Simulation summary

transition-state theory on ωB97M-V//r²SCAN+rVV10 predicts that the reaction OH* + phenol → OPh* + H2O on a-Al2O3 (7.2 OH/nm²) (at a gas pressure of 10 Pa, in a 1.11 nm² simulation cell) (remark: r2SCAN+rVV10 missed its lab check on sticking probabilities; includes a surface proton's move; one patch of a glass that a learned potential made; other bonds change too; the slab has a lower form) has a log10 of the net rate per site in s⁻¹ at 150 °C, ignoring competing reactions of 3.1, a log10 of the net rate per site in s⁻¹ at 250 °C, ignoring competing reactions of 2.9, a log10 of the net rate per site in s⁻¹ at 350 °C, ignoring competing reactions of 2.3 and a log10 of the net rate per site in s⁻¹ at 450 °C, ignoring competing reactions of 1.8.
r2SCAN gives a two-dimensional α-type In2Se3 monolayer (in a form with sixfold metals and the middle anion moved towards a lower metal, on the polar form's lattice) (remark: not checked against measurements) a ΔE relative to the polar phase of 53.05 meV per 5-atom cell.
ωB97M-V//PBE0-D3(BJ) predicts that the gas-phase reaction TaCl4(NEt2) → TaCl4 + NEt2 (remark: not checked against measurements) has a bond strength as the dissociation enthalpy at T = 298 K of 299.6 kJ/mol, a reaction Gibbs free energy at 298 K and 1 bar of 240 kJ/mol, a reaction Gibbs free energy at 500 K and 1 bar of 200 kJ/mol and a reaction Gibbs free energy at 700 K and 1 bar of 160 kJ/mol.
LAK on r²SCAN geometries gives a Zn atom (bonded to 4 O; 3.60 Å from the defect) at an O vacancy (charge 0; the missing O was bonded to 2 In and 2 Zn; nearest metals In at 1.7 Å, Zn at 1.8 Å, In at 2.4 Å, Ga at 3.0 Å and Zn at 3.5 Å) in amorphous InGaZnO4 (remark: such values missed their lab check; a learned potential made the glass; includes a lasting rearrangement of the glass) a ⁶⁷Zn NMR quadrupolar coupling parameter C_Q of 11.6 MHz.
ωB97M-V//r²SCAN+rVV10 predicts that the reaction Zr* + 4 F* + H(Me2amd)(g) → Zr vacancy + ZrF3(Me2amd)(g) + HF(g) (Me2amd = N,N'-dimethylacetamidinate) at a top Zr atom (originally bonded to 6 F) on beta-ZrF4 (-111) (periodic surface cell, 1.80 nm² in area) (remark: r2SCAN+rVV10 missed its lab check on which materials etch) has an overall ΔE per removed atom of 3.01 eV.
PBE0-D4//rev-vdW-DF2 predicts that solid Zn4(C4H10NO)3(OMe)(Me)4 (C4H10NO has SMILES CCN([O-])CC) (molecular crystal, space group R3, 1 formula unit per primitive cell) (remark: the same calculation in rev-vdW-DF2 missed its lab check on differences between like compounds; melting and decomposition are ignored; this method overstates metal-organics' vapor pressures, on average over tenfold) has a log10(p_vap/Pa) at 25 °C of -2.6, a log10(p_vap/Pa) at 150 °C of 3.4, a log10(p_vap/Pa) at 200 °C of 5.0, a log10(p_vap/Pa) at 250 °C of 6.2 and a solid–vapour equilibrium temperature at 1 Torr of 387 K.
r2SCAN predicts that near-interface oxygen vacancy in a-Al2O3/a-SiO2 (2.6 Å into the amorphous Al2O3 from interface 1, total charge +1, reaction: H in the O vacancy → the vacancy + H on a nearby anion) (remark: one path at one site in one model; the products have a lower arrangement; not checked against measurements) has a barrier height for the reverse reaction of 0.48 eV and a ΔE_rxn of 3.08 eV.
ωB97M-V//ωB97X-D3(BJ) gives gaseous MnCp(OH)⁻ (quintet, anion of: (cyclopentadienyl)(hydroxo)manganese) an E_elec(S=3) − E_elec(S=2) of 0.48 eV.
PBE0-D3(BJ)//ωB97X-D3(BJ) gives the gas-phase dissociative electron attachment e⁻ + ZnMe(SiMe3) → ZnMe + SiMe3⁻ (remark: not checked against measurements) a thermochemical reaction threshold ΔE(0 K) of 2.07 eV.
harmonic transition-state theory on RPBE//rev-vdW-DF2 predicts that the reaction H2* + O* → OH* + H* on Mo/N-terminated β-Mo2N(001) has a log10(kf/s⁻¹) at 200 °C, per site at unit coverages of 7.4, a log10(kf/s⁻¹) at 300 °C, per site at unit coverages of 8.3, a log10(kf/s⁻¹) at 400 °C, per site at unit coverages of 9.0 and a log10 of the reverse reaction rate per site in s⁻¹ at unit coverages and 300 °C of 8.1.
r2SCAN gives B at the coincidence interface of Rh(111) with Si-terminated 3C-SiC(111) (most stable interstitial site, one solute atom per 0.75 nm², matched at 4:3 surface cells, rotated by 30°, SiC strained by 0.7% and 0.7%) (remark: not checked against measurements; an idealized interface, with no sites tried inside the SiC) an energy change on moving the solute from an interstitial site in bulk Rh to the segregation site of -0.31 eV.
ωB97X-D3(BJ) gives the gas-phase reaction CH3C(O)OH + SiH(NH2)3 → H2 + Si(NH2)3(OC(O)(CH3)) (second reactant: a molecular model of a hydride on nitride; surface modeled: silicon nitride) a first reactant's reacting H–O bond length of 0.97 Å, a first-reactant Mayer bond order for the H–O bond that undergoes reaction of 0.95, an internuclear distance of the reacting Si–H bond in the second reactant of 1.49 Å, a MBO(Si–H) for the reacting bond in the second reactant of 0.95 and a Hirshfeld charge of the silicon atom in the second reactant of 0.42 e.
transition-state theory on rev-vdW-DF2//r²SCAN+rVV10 predicts that HfI4 adsorbed on a full inhibitor layer of butylphosphonic acid (bound by BuPO3H2 + OH* → PC4H10O3* + H2O; 3.3 per nm²) on amorphous HfO2 with 6.7 OH per nm² (1.19 nm² cell) (remark: not checked against measurements; one patch of a glass that a learned potential made; with estimated vibrations) has a lg(k_des/s⁻¹), molecular desorption, T = 150 °C of 12.8.
r2SCAN predicts that an O atom (bonded to 3 In; 2.71 Å from the defect) at interstitial H (charge -1; as H on metal; nearest metals In at 1.9 Å, In at 2.0 Å, In at 2.4 Å, Ga at 2.7 Å and Ga at 3.2 Å) in In-Ga-O in the amorphous phase (In:Ga at. ratio 2:1) (remark: such values missed their lab check; a learned potential made the glass; usually not the lowest form at this charge) has a ¹⁷O C_Q of 2.20 MHz and a quadrupole asymmetry parameter η of 0.59.
rev-vdW-DF2 with HSE06 band edges gives Na at the Ga position in 3C-GaP (μi = μi(pure element) for every species) (remark: not checked against measurements) a formation energy with the Fermi level at midgap of 2.36 eV and a most stable charge state with the Fermi level at midgap of -2 e.
r²SCAN+rVV10 with HSE06 band edges predicts that Sb at the Te position in α-GeTe (space group R3m) (remark: this method missed its lab check) has a highest thermodynamically stable charge state of 0.00 e and a lowest value of q among the stable charge states of -1 e.
PBEsol gives RP-structured Ba3Sn2O7 (SG I4/mmm, stress = 0, ideal RP axes a ≤ b) (remark: not checked against measurements) an average bond angle at the anions bridging octahedra of 178.8 °.
r²SCAN+rVV10//rev-vdW-DF2 predicts that solid Ga(C8H19N2)Cl2 (C8H19N2 has SMILES CN(C)CC[N-]C(C)(C)C) (molecular crystal, space group P21, 2 formula units per primitive cell, hypothetical packing copied from the Al analogue) (remark: the same calculation in rev-vdW-DF2 missed its lab check on differences between like compounds) has a sublimation energy excluding zero-point and thermal contributions of 120.4 kJ/mol and an estimated sublimation enthalpy ΔH_sub at 298 K (static ΔE_sub − 2RT) of 115.5 kJ/mol.
optB88-vdW//rev-vdW-DF2 predicts that the reaction 2 Ni(EtCp)2(g) + 3 Al(CH3)3(g) → Ni2Al3(s) + 4 cyclo[C(CHCH3)CHCHCHCH](g) + 9/2 C2H4(g) + 13/2 H2(g) (remark: this method missed its lab check, putting depositions too far uphill) has a ΔE_elec of reaction of 4.47 eV, a Gibbs reaction energy at 200 °C, all gases at 1 bar each of -2.32 eV, a Gibbs reaction energy at 300 °C, all gases at 1 bar each of -3.47 eV and a Gibbs reaction energy at 400 °C, all gases at 1 bar each of -4.62 eV.
r²SCAN+rVV10 gives the H interstitial in 2H-WS2 (space group P63/mmc) a distance between H and its nearest neighbor S in the +1 charge state of 1.36 Å, a distance between H and its nearest neighbor S in the 0 charge state of 1.43 Å and a distance between H and its nearest neighbor S in the -1 charge state of 1.49 Å.
r2SCAN gives polar orthorhombic (Pca21) HfO2 with Sc on 6.25% of the cation sites and compensating vacancies on 1.56% of the O sites ((111) film at -3% biaxial strain, one quasi-random Hf30Sc2O63 cell, single domain, axis 1 the long one and 3 along the polarization as counted from fluorite) (remark: not checked against measurements) a piezoelectric coefficient e33 of -1.58 C/m², a piezoelectric coefficient e31 of -0.93 C/m², a piezoelectric coefficient e32 of -1.48 C/m², a piezoelectric coefficient e15 of -0.09 C/m² and a piezoelectric coefficient e24 of 0.72 C/m².
LDA predicts that monoclinic (P21/c) ZrO2 with Si on 3.12% of the cation sites (stress-free, one quasi-random Zr31SiO64 cell) (remark: not checked against measurements) has an average high-frequency dielectric constant ε∞ of 5.25.
rev-vdW-DF2 predicts that the reaction Ru(CH3C(O)CHC(CH2)O)(acac)(CO)2* → Ru(acac)(CO)2* + CH3C(O)CHC(CH2)O* on Ru(10-11) (acac: acetylacetonate) (remark: this method puts whole depositions too far uphill) has a ΔEr (each adsorbed species calculated separately) of -0.96 eV.
r2SCAN gives a Zn atom (neighbours O at 1.94, 1.98, 2.00 and 2.05 Å; H at 1.77 Å; nearest metal Zn at 2.71 Å; 1.77 Å from the defect) at interstitial H (charge 0; as H on metal; nearest metals Zn at 1.8 Å, Zn at 1.8 Å, Zn at 1.9 Å, Zn at 2.8 Å and In at 3.2 Å) in amorphous In-Zn oxide (In:Zn = 1:2) (remark: a learned potential made the glass; this form is never the stable one in HSE06) a site-projected s spin magnetisation (PAW sphere) of -0.006 electrons, a p-electron spin moment of the atom within its PAW sphere of -0.003 electrons and a spin-up minus spin-down d occupation in the atom's PAW sphere of 0.067 electrons.
rev-vdW-DF2 gives cyclo[CH(O)CHCHCHCHCH](ads) on Mo(110) a d_min(O–Mo), adsorbate O to surface Mo of 2.11 Å, a d_min(C–Mo), adsorbate C to surface Mo of 2.21 Å, an O-C bond length of the adsorbed species of 1.49 Å and a longest C-C bond length in the adsorbate of 1.52 Å.
HSE06 on r²SCAN+rVV10 geometries predicts that polar orthorhombic (Pca21) ZrO2 with Y on 6.25% of the cation sites and compensating vacancies on 1.56% of the O sites ((001) film at -1% biaxial strain, one quasi-random Zr30Y2O63 cell, uniform polarization reversal with oxygen crossing the cation planes, through Pbcm) has a calculated VBM–CBM gap (at the transition state) of 4.72 eV.
rev-vdW-DF2 predicts that the surface reaction RhCl(PF3)2(ads) + SiH3(ads) → Rh(PF3)2(ads) + SiH3Cl(ads) on the Si-terminated (011) surface of MnP-type RhSi (lattice parameters b < a < c) (remark: this method missed its lab check) has an energy barrier measured from the isolated adsorbed reactants of 0.90 eV.
r2SCAN gives (H2)_i in a-InZnO (In:Zn = 1:3) (mean across sites adjacent to voids) (remark: a learned potential made the glass; not checked against measurements) a lowest single-hop barrier for H2 dissociation into a metal-bound H and a hydroxyl in charge state 0 of 0.39 eV and a minimum activation energy for a single H2 diffusion jump in the 0 charge state of 0.90 eV.
HSE06 gives a C vacancy near the interface of SiO2 on 4H-SiC(11-20) (site coordinated to 4 Si in the 4H-SiC layer, at a distance of 3.8 Å from interface 2) (remark: one site in one model; a metastable level; includes a wider rearrangement of the stack; this method missed its lab check) a thermodynamic transition level ε(0/-1) relative to the 4H-SiC valence band maximum of 3.00 eV, an E_CBM − ε(0/-1) in 4H-SiC of 0.14 eV, a thermodynamic transition level ε(0/-1) relative to the valence band maximum of amorphous SiO2 of 5.12 eV and a conduction band minimum of amorphous SiO2 minus the (0/-1) charge transition level of 2.35 eV.
HSE06 ΔSCF on r²SCAN+rVV10 geometries gives an O atom (in CH3O; bonded to C, and to Al of the surface) of reacted MeOH (split into CH3O (on Al) and H (on N)) on bare AlN(10-10) (coverage 1.08 per nm²) (remark: its lab check passed, but had no case like this; other products may be lower) an O 1s binding energy (referenced to the vacuum level of the adsorbate-free surface, calibrated to one measured line) of 535.36 eV.
transition-state theory with Eckart tunneling on PBE0-D3(BJ)//ωB97X-D3(BJ) gives the gas-phase reaction HfI4 + SiH3NHSiH3 → Hf(N(SiH3)2)I3 + HI (second reactant: a molecular model of an imide bridge; surface modeled: silicon nitride) (remark: not checked against measurements; another of the model's groups binds in the highest saddle, which may lie too low) a log₁₀[k∞(100 °C)/(cm³ molec⁻¹ s⁻¹)] of -23.1, a log₁₀[k∞(200 °C)/(cm³ molec⁻¹ s⁻¹)] of -21.4, a log₁₀[k∞(300 °C)/(cm³ molec⁻¹ s⁻¹)] of -20.3 and a log₁₀[k∞(400 °C)/(cm³ molec⁻¹ s⁻¹)] of -19.5.
optB88-vdW//rev-vdW-DF2 predicts that CH3CH2CH2 on Al/Ni-terminated NiAl(110) (remark: the same calculation in rev-vdW-DF2 missed its lab check) has a formation energy with CH4(g) and H2(g) as reference states of 2.03 eV.